- excess Nb atom in non-crystalline Ir45Ta55, relaxed from the largest voids, site-averaged: RPBE on r²SCAN geometries (remark: not checked against measurements; a learned potential made the glass) formation energy in the Nb-rich limit (bulk Nb reference) 0.40 eV, E_sol(TS) of the lowest-barrier hop, ref. bulk Nb 2.22 eV
- Ti3SiC2 in P63/mmc, La on Ti's site, the lowest of the inequivalent sites: optB86b-vdW on r²SCAN geometries (remark: not checked against measurements) dissolution energy of La with elemental bulk La and Ti as reference states 2.96 eV
- V2AlC in P63/mmc, B trapped at a vacancy of V, B next to 3 C, including the vacancy's formation, B taken from B2H6 with release of H2, removed V referred to the pure element: PBEsol on rescaled r²SCAN geometries (remark: not checked against measurements) dissolution energy neglecting zero-point vibrations 3.64 eV, heat of solution with the ZPE correction calculated in r2SCAN 3.32 eV
- an extra V atom in amorphous Zr41Si11N48, relaxed from the largest voids, mean over sites: r2SCAN meta-GGA (remark: not checked against measurements; a learned potential made the glass) formation energy in the V-rich limit (bulk V reference) 0.18 eV
- tungsten mononitride in Pm-3m, cubic, one O atom captured by the W monovacancy, O with 3 W in its first shell, host N relaxed away from lattice positions, W vacancy formation included, H2O dissociating into dissolved O and free H2, elemental W reference: PBEsol on rescaled r²SCAN geometries (remark: not checked against measurements) dissolution energy neglecting zero-point vibrations 2.75 eV, heat of solution with the ZPE correction calculated in r2SCAN 2.54 eV
- hafnium(III) nitride in Fm-3m, cubic, Zr substitutional on Hf: optB86b-vdW on r²SCAN geometries (remark: not checked against measurements) dissolution energy of Zr with elemental bulk Zr and Hf as reference states -0.18 eV